Calculated properties

The K$_\text{Ga}$ defect in wurtzite gallium nitride (charge 0, spin 1, about Cs symmetry, nucleus: Ga with 4 N at 1.94 to 2.00 Å, 4.95 Å from the atom with the most spin) was studied in DD-PBE0 on HSE06 geometries (remark: the isotropic part lacks core polarization), where its isotropic ⁶⁹Ga hyperfine coupling a equals -3.83 MHz and its axial ⁶⁹Ga hyperfine coupling b (A∥ = a + 2b) equals 0.15 MHz. Within PBEsol on HSE06 geometries, the Sr$_\text{Ga}$ defect in β-gallium(III) oxide [No. 12] (charge 0, spin 1/2, on the Ga site with 6 O at a mean 2.00 Å, about C1 symmetry, nucleus: Ga with 4 O at 1.81 to 1.90 Å, 1.9 Å from the atom with the most spin) (remark: a lower, rearranged state exists; the isotropic part lacks core polarization) is found to have an isotropic ⁶⁹Ga hyperfine coupling a of -50.8 MHz and an axial ⁶⁹Ga hyperfine coupling b (A∥ = a + 2b) of 1.13 MHz. Within HSE06, Ga on As's site next to a vacancy of As in zinc-blende GaAs [F-43m] (charge 0, spin 1/2, about C1 symmetry, nucleus: Ga with 3 As at 2.47 to 2.50 Å and 1 Ga at 2.58 Å, 2.58 Å from the atom with the most spin) (remark: the isotropic part lacks core polarization) is found to have an isotropic ⁶⁹Ga hyperfine coupling a of 512 MHz and an axial ⁶⁹Ga hyperfine coupling b (A∥ = a + 2b) of 36.1 MHz.